{"formula": "SrHfGe2O7", "sg": "C2", "xc": "r2SCAN shifted to the HSE06 gap", "direct absorption onset at α = 1 μm⁻¹ [eV]": 5.84, "theoretical absorption onset relative to the band gap [eV]": 0.15, "direct absorption onset at α = 10 μm⁻¹ [eV]": 6.77, "α_dir(589 nm) [per μm]": 0.00, "limiting efficiency of a 0.5-micrometre-thick solar cell based on the direct absorption spectrum [%]": 0.0}
{"formula": "Ba3CdSi2O8", "sg": "P-3m1", "xc": "r2SCAN shifted to the HSE06 gap", "direct absorption onset at α = 1 μm⁻¹ [eV]": 6.17, "theoretical absorption onset relative to the band gap [eV]": 0.61, "direct absorption onset at α = 10 μm⁻¹ [eV]": 6.68, "α_dir(589 nm) [per μm]": 0.00, "limiting efficiency of a 0.5-micrometre-thick solar cell based on the direct absorption spectrum [%]": 0.0}
{"formula": "BaCuCrF7", "sg": "C2", "xc": "r2SCAN+U shifted to the HSE06 gap", "direct absorption onset at α = 1 μm⁻¹ [eV]": 4.34, "theoretical absorption onset relative to the band gap [eV]": 0.00, "direct absorption onset at α = 10 μm⁻¹ [eV]": 5.13, "α_dir(589 nm) [per μm]": 0.00, "limiting efficiency of a 0.5-micrometre-thick solar cell based on the direct absorption spectrum [%]": 0.0}
{"formula": "CsNpGe2Br8", "sg": "R-3", "xc": "r2SCAN+rVV10 shifted to the HSE06 gap", "direct absorption onset at α = 1 μm⁻¹ [eV]": 3.30, "theoretical absorption onset relative to the band gap [eV]": 0.27, "direct absorption onset at α = 10 μm⁻¹ [eV]": 4.77, "α_dir(589 nm) [per μm]": 0.00, "limiting efficiency of a 0.5-micrometre-thick solar cell based on the direct absorption spectrum [%]": 2.2}
{"formula": "TlCrP2O7", "sg": "P21/c", "xc": "r2SCAN+U shifted to the HSE06 gap", "direct absorption onset at α = 1 μm⁻¹ [eV]": 4.94, "theoretical absorption onset relative to the band gap [eV]": 0.09, "direct absorption onset at α = 10 μm⁻¹ [eV]": 6.11, "α_dir(589 nm) [per μm]": 0.00, "limiting efficiency of a 0.5-micrometre-thick solar cell based on the direct absorption spectrum [%]": 0.0}
{"formula": "K3Sr2TaO6", "sg": "C2/m", "xc": "r2SCAN shifted to the HSE06 gap", "direct absorption onset at α = 1 μm⁻¹ [eV]": 5.40, "theoretical absorption onset relative to the band gap [eV]": 0.23, "direct absorption onset at α = 10 μm⁻¹ [eV]": 5.69, "α_dir(589 nm) [per μm]": 0.00, "limiting efficiency of a 0.5-micrometre-thick solar cell based on the direct absorption spectrum [%]": 0.0}
{"formula": "Na3Ba2PaS6", "sg": "C2/m", "xc": "r2SCAN+rVV10 shifted to the HSE06 gap", "direct absorption onset at α = 1 μm⁻¹ [eV]": 3.57, "theoretical absorption onset relative to the band gap [eV]": 0.32, "direct absorption onset at α = 10 μm⁻¹ [eV]": 3.64, "α_dir(589 nm) [per μm]": 0.00, "limiting efficiency of a 0.5-micrometre-thick solar cell based on the direct absorption spectrum [%]": 1.4}
{"formula": "KAlBr4", "sg": "Pnna", "xc": "r2SCAN+rVV10 shifted to the HSE06 gap", "direct absorption onset at α = 1 μm⁻¹ [eV]": 5.73, "theoretical absorption onset relative to the band gap [eV]": 0.31, "direct absorption onset at α = 10 μm⁻¹ [eV]": 6.46, "α_dir(589 nm) [per μm]": 0.00, "limiting efficiency of a 0.5-micrometre-thick solar cell based on the direct absorption spectrum [%]": 0.0}
{"formula": "Zn4OF6", "sg": "P63mc", "xc": "r2SCAN shifted to the HSE06 gap", "direct absorption onset at α = 1 μm⁻¹ [eV]": 4.49, "theoretical absorption onset relative to the band gap [eV]": 0.06, "direct absorption onset at α = 10 μm⁻¹ [eV]": 6.75, "α_dir(589 nm) [per μm]": 0.00, "limiting efficiency of a 0.5-micrometre-thick solar cell based on the direct absorption spectrum [%]": 0.0}
{"formula": "C14H28CoN2O16P4", "sg": "P-1", "xc": "r2SCAN+rVV10 shifted to the HSE06 gap", "direct absorption onset at α = 1 μm⁻¹ [eV]": 7.37, "theoretical absorption onset relative to the band gap [eV]": 2.38, "direct absorption onset at α = 10 μm⁻¹ [eV]": 7.57, "α_dir(589 nm) [per μm]": 0.00, "limiting efficiency of a 0.5-micrometre-thick solar cell based on the direct absorption spectrum [%]": 0.0}
{"formula": "RbLiSr2Br6", "sg": "R3", "xc": "r2SCAN+rVV10 shifted to the HSE06 gap", "direct absorption onset at α = 1 μm⁻¹ [eV]": 5.76, "theoretical absorption onset relative to the band gap [eV]": 0.03, "direct absorption onset at α = 10 μm⁻¹ [eV]": 6.57, "α_dir(589 nm) [per μm]": 0.00, "limiting efficiency of a 0.5-micrometre-thick solar cell based on the direct absorption spectrum [%]": 0.0}
{"formula": "C8H12BrN3O3S", "sg": "P21", "xc": "r2SCAN+rVV10 shifted to the HSE06 gap", "direct absorption onset at α = 1 μm⁻¹ [eV]": 3.93, "theoretical absorption onset relative to the band gap [eV]": 0.03, "direct absorption onset at α = 10 μm⁻¹ [eV]": 4.45, "α_dir(589 nm) [per μm]": 0.00, "limiting efficiency of a 0.5-micrometre-thick solar cell based on the direct absorption spectrum [%]": 0.1}
{"formula": "AgTi(SO4)2", "sg": "C2/m", "xc": "r2SCAN+U shifted to the HSE06 gap", "direct absorption onset at α = 1 μm⁻¹ [eV]": 3.32, "theoretical absorption onset relative to the band gap [eV]": 0.11, "direct absorption onset at α = 10 μm⁻¹ [eV]": 5.65, "α_dir(589 nm) [per μm]": 0.00, "limiting efficiency of a 0.5-micrometre-thick solar cell based on the direct absorption spectrum [%]": 0.6}
{"formula": "C4H12N2O8SeU", "sg": "C2/m", "xc": "r2SCAN+rVV10 shifted to the HSE06 gap", "direct absorption onset at α = 1 μm⁻¹ [eV]": 4.47, "theoretical absorption onset relative to the band gap [eV]": 0.07, "direct absorption onset at α = 10 μm⁻¹ [eV]": 4.84, "α_dir(589 nm) [per μm]": 0.00, "limiting efficiency of a 0.5-micrometre-thick solar cell based on the direct absorption spectrum [%]": 0.0}
{"formula": "Na2CuV2O4F6·2H2O", "sg": "P21/c", "xc": "r2SCAN shifted to the HSE06 gap", "direct absorption onset at α = 1 μm⁻¹ [eV]": 4.09, "theoretical absorption onset relative to the band gap [eV]": 0.09, "direct absorption onset at α = 10 μm⁻¹ [eV]": 5.49, "α_dir(589 nm) [per μm]": 0.00, "limiting efficiency of a 0.5-micrometre-thick solar cell based on the direct absorption spectrum [%]": 0.0}
{"formula": "Cs7Cd3Br13", "sg": "I4/mcm", "xc": "r2SCAN+rVV10 shifted to the HSE06 gap", "direct absorption onset at α = 1 μm⁻¹ [eV]": 4.34, "theoretical absorption onset relative to the band gap [eV]": 0.10, "direct absorption onset at α = 10 μm⁻¹ [eV]": 5.00, "α_dir(589 nm) [per μm]": 0.00, "limiting efficiency of a 0.5-micrometre-thick solar cell based on the direct absorption spectrum [%]": 0.0}